First-principles data

* LaIrIn4 in Pmma: r²SCAN density of states within about 0.4 eV of the Fermi level 0.387 states/eV per atom
* Hf2GeSb in R3m: DFT-LDA density of states within about 0.4 eV of the Fermi level 0.524 states/eV per atom
* Ti4MoCu3 in P4/mmm: r²SCAN density of states within about 0.4 eV of the Fermi level 0.863 states/eV per atom, spin polarisation near the Fermi level 4.76 %, largest spin moment on one atom 0.765 μB
* ScRh3Si7 in R-3c, point defect Pb_Si (9-fold site), substituted fraction x = 1/28: GGA-PBEsol density of states within about 0.4 eV of the Fermi level 0.218 states/eV per atom
* δ-Al3Ni2 in P-3m1, point defect Ag_Ni, substituted fraction x = 1/12: OFR2 density of states within about 0.4 eV of the Fermi level 0.273 states/eV per atom
* Ti3InAl2 in P4/mmm: HSE density of states within about 0.4 eV of the Fermi level 0.529 states/eV per atom
* Ti2WCo3Al3 in Amm2: r²SCAN density of states within about 0.4 eV of the Fermi level 0.660 states/eV per atom
* Ta3Nb2 in I4/mmm: MS-PBEl density of states within about 0.4 eV of the Fermi level 1.347 states/eV per atom